First-principles data

At the r2SCAN meta-GGA level, Sr4GeP (P4/mmm, no. 123) shows a shear modulus G of 19.8 GPa, an E-modulus of 49.8 GPa, a Poisson ratio (ν) of 0.26, a ρ of 3.65 g cm⁻³, a bulk modulus of 34.1 GPa and a universal anisotropic index of 1.2. According to r2SCAN meta-GGA, FeTi5N6 (C2/m) has a shear modulus G of 183 GPa, an E-modulus of 451 GPa, a Poisson ratio (ν) of 0.24, a ρ of 5.54 g cm⁻³, a bulk modulus of 284 GPa and a universal anisotropic index of 0.04. According to r2SCAN+rVV10, Sr4Rh2CuZn (P-6m2, no. 187) has a shear modulus G of 10.3 GPa, an E-modulus of 27.7 GPa, a Poisson ratio (ν) of 0.34, a ρ of 4.54 g cm⁻³, a bulk modulus of 25.9 GPa and a universal anisotropic index of 4.5. According to r2SCAN meta-GGA, holmium oxychloride (P4/nmm, no. 129) has a shear modulus G of 38.8 GPa, an E-modulus of 100 GPa, a Poisson ratio (ν) of 0.29, a ρ of 7.24 g cm⁻³, a bulk modulus of 68.7 GPa and a universal anisotropic index of 2.1.